Calculated properties

Crystal & Space group & System & Theory & net magnetization [μB per atom] \\
\hline
monoclinic VMo$_{2}$PtS$_{8}$ & P2/m, No. 10 & using the VMo$_{2}$PtSe$_{8}$ cell parameters & rev-vdW-DF2 & 0.09 \\